Calculated properties

YSeI [Pmmn] by r2SCAN+rVV10 -> calculated density 4.65 g/cm^3, E_compound − E_competing phases -10 meV per atom, cohesive energy Ec 4.78 eV per atom
LaNb(PO₄)₂(SO₄) [Cc] by HSE -> calculated band-gap energy 4.06 eV
Mg2Cd3Se5 [I-4m2], (100) surface by r²SCAN -> surface energy 0.44 J/m2
RbCdBr3 [Pnma] by r²SCAN -> calculated density 4.54 g/cm^3, E_compound − E_competing phases -17 meV per atom, cohesive energy Ec 2.62 eV per atom; vs experiment: density 4.68 g/cm³ (NH4CdCl3 type)
SnWO4 [Pnna], (010) surface by r²SCAN -> surface energy 0.34 J/m2
titanium tin oxide Ti₂SnO₆ [Pnnm], (100) surface by r²SCAN -> surface energy 1.04 J/m2
Pu-In compound PuIn₇ [Fm3̄m], (111) surface by RPBE -> C adsorption energy (RPBE) 3.74 eV
monazite-type LaAsO₄ [P2₁/c] by r²SCAN -> total magnetic moment per atom 0.00 μ_B/atom
iron germanide Fe₆Ge₅ [C2/m] by r2SCAN+rVV10 -> elongation of the equilibrium crystal habit 1.08, flatness of the equilibrium crystal shape 1.078, Wulff area fraction of the main facet family 21 %, average surface energy γ_avg of the Wulff particle 1.55 J/m2, energy of formation of a 5 nm nanocrystal 0.179 eV per atom, Wadell sphericity of the Wulff polyhedron 0.95
gallium aluminum antimonide GaAlSb₂ [P4̄m2] by HSE -> calculated direct band gap 1.26 eV
GaAlN2 [Pna21], neutral Al vacancy by r²SCAN -> change in net magnetic moment per vacancy 3 μB
strontium yttrium selenide SrY₂Se₄ [Pnma] by r²SCAN -> G 28 GPa, Young's modulus 72 GPa